Computed values

In the lab, LaPt4Ge12 (Im-3) shows a = 8.623 Å (filled skutterudite). According to r²SCAN, filled skutterudite LaPt$_4$Ge$_{12}$ has a unit cell dimension a of 8.659 angstrom. At the BLYP level, Na incorporated on the Ca sublattice (site 3 of 3) in breyite (CaSiO$_3$) (1 out of 6) (remark: doubtful: it includes the strain energy of another functional's geometry) shows a substitution energy E$_{sub}$ of 4.86 eV. At the SG4 level, K incorporated on the Ba sublattice in BaAg$_6$P$_2$ in No. 123 (1 out of 4) shows a DOS within ~0.4 eV of E$_F$ of 0.317 states/eV per atom. At the r²SCAN level, Y incorporated on the Pt sublattice in LT-TiPtGe (1 out of 8) shows a unit cell dimension a of 6.058 angstrom, an average of the 8 shortest interatomic distances from the doping site of 3.023 angstrom and a relative variation of the volume per atom of 5.678 %. At the r2SCAN+SOC level, a neutral N vacancy (next to 3 Mo and 3 Nb) in Nb3MoN4 in P-6m2 (32-atom cell, from the pure elements) shows a formation enthalpy of 1.26 eV. At the HSE level, the (100) surface of NiCu in Pnma (3.5 Å film) shows a DOS within ~0.2 eV of E$_F$ of 0.227 states/eV per atom, a spin polarisation in the vicinity of the Fermi level of -15.99 % and a highest spin moment of any atom of 0.938 μB. According to CAM-B3LYP+SOC, MgCu$_2$SnSe$_4$ in No. 82 (remark: doubtful) has a calculated widest DOS gap near the Fermi level E$_F$ of 3.630 eV. According to r²SCAN, ordered Zr$_{0.5}$Ti$_{0.5}$O$_2$ in No. 26 (remark: doubtful: the cell and its end members may not have kept one structure) has an enthalpy of mixing ΔH$_{mix}$ from the Pnma end members TiO$_2$ and ZrO$_2$ of 38.99 meV per atom. At the HISS level, Sb incorporated on the Te sublattice (site 3 of 3) in HfSnS$_2$Te$_2$ in No. 8 (1 out of 12) (remark: doubtful: the average over energy may be far from the value at the Fermi level itself, and can even change the other way) shows a DOS within ~0.4 eV of E$_F$ of 0.146 states/eV per atom. According to DD-RSH-CAM, Ba$_6$Mg$_6$As$_5$PH$_6$ in No. 157 has a calculated energy gap of 2.56 eV. According to PBEsol+D3(BJ), Cd4Zn2Se3STe2 in Cm (remark: doubtful: it includes the strain energy of another functional's geometry) has an enthalpy of mixing ΔH$_{mix}$ from the P3m1 end members Cd$_2$ZnS$_2$Te and Cd$_2$ZnSe$_2$Te of 6.317 meV per atom. According to r²SCAN, NbMoN in No. 156 has an enthalpy of formation of -0.54 eV atom⁻¹. At the r²SCAN level, the (100) surface of ThRh$_2$B$_2$C in No. 139 (3.8 Å slab) shows an average nearest-neighbor distance of 1.871 angstrom, a slab thickness between the outermost nuclei of 1.924 angstrom and a shortest interatomic distance d$_{min}$ of 1.504 angstrom. At the SevenNet-l3i5 (machine-learned potential) level, Ga substituting for In in MgInAlTe4 in I-4 (1 in 5) shows a substitution energy E$_{sub}$ of 0.03 eV. At the DFT-LDA level, NbVMn$_2$ in No. 123 shows a DOS within ~0.2 eV of E$_F$ of 0.418 states/eV per atom. According to r2SCAN+rVV10, the (101) surface of Hf$_5$Co$_4$Pd in No. 123 (9.2 Å slab) has an E$_{vac}$ − E$_F$ of 4.04 eV. According to HSE06+D3, a sheet of HfP$_2$O$_6$F$_2$ in No. 164 (2-layer) has a cleaving energy of 0.20 J/m^2. According to GGA-PBEsol, CsRb$_3$Cd$_2$Pb$_2$ in No. 6 has an enthalpy of formation of -0.16 eV atom⁻¹. At the r2SCAN+SOC level, Sn$_2$Si$_4$CGe$_5$ in No. 146 shows an enthalpy of formation of 0.24 eV atom⁻¹. At the GGA-PBEsol level, the (110) surface of MnPt$_2$Al in No. 123 (12.1 Å slab) (remark: not the ground state) shows an E$_{vac}$ − E$_F$ of 4.76 eV. According to HISS, Ta$_4$Ru$_3$RhGa$_2$Al$_2$ in No. 44 has a calculated energy gap of 0.00 eV. At the rSCAN level, WHfTe2S2 in Cm (remark: doubtful: it includes the strain energy of another functional's geometry) shows an enthalpy of formation of -0.75 eV atom⁻¹. At the HSE level, a neutral Nb vacancy in NiNb$_2$S$_6$ in No. 12 (supercell of 27 atoms) shows a DOS within ~0.4 eV of E$_F$ of 0.154 states/eV per atom. At the RS-DDH level, Cd$_2$HgZn$_3$S$_6$ in No. 156 shows a calculated widest DOS gap near the Fermi level E$_F$ of 2.037 eV and a calculated highest occupied to lowest unoccupied eigenvalue gap of 2.037 eV. According to HSE06+D3, Bi2Sb2S3Te3 in Pm has a cell volume per atom of 30.1 Å³ per atom. At the HSE level, a neutral Nb vacancy in Ti$_2$NbPd in No. 123 (supercell of 32 atoms) shows a DOS within ~0.4 eV of E$_F$ of 0.796 states/eV per atom. At the r2SCAN+D3(BJ)-ATM level, the (100) surface of SrMg$_2$O$_3$ in No. 71 (8.3 Å slab) shows a surface energy γ of 1.72 J/m^2. According to r²SCAN, the (010) surface of V3W2Mo3 in Immm (8.7 Å film) has an E$_{vac}$ − E$_F$ of 4.69 eV. According to SevenNet-l3i5 (machine-learned potential), the (100) surface of Cu2ZnAl2 in Pmmn (6.1 Å film) has a surface energy γ of 1.16 J/m^2. At the r2SCAN+SOC level, a neutral Si vacancy (site 3 of 3) in WTiSi$_3$C$_5$ in No. 156 (pure-element reservoirs, 40-atom supercell) (remark: doubtful: it includes the strain energy of another functional's geometry) shows a formation enthalpy of 4.97 eV. At the GGA-PBEsol level, Sc incorporated on the Hf sublattice (site 2 of 2) in SrHf$_3$As$_4$ in No. 194 (1 out of 18) shows a substitution energy E$_{sub}$ of -0.82 eV. According to GGA-PBEsol, the (11$\bar{2}$0) surface of Ir$_3$Si$_2$ in No. 164 (6.0 Å slab) has a surface energy γ of 2.45 J/m^2.